## B2 RuAl in Pm-3m, +1.2% biaxial strain in the (001) plane
DFT (r2SCAN) results
near-Fermi-level density of states (DOS, window half-width ≈ 0.2 eV): 0.766 states/eV per atom
mean Fermi speed: 5.728 10⁵ m/s
strain energy: 4.147 meV/atom
mean biaxial stress (tension positive): 4.192 GPa